Computed values

clean copper (111) surface, ordered monolayer of the thiol C6H5F9S (R-SH → RS* + ½ H2, R = 1H,1H,2H,2H-perfluorohexyl), molecules packed at 2.6 per nm², 1 to a cell
functional: BEEF-vdW on rev-vdW-DF2 geometries
remark: not checked against measurements
work function of the uncoated surface: 4.99 eV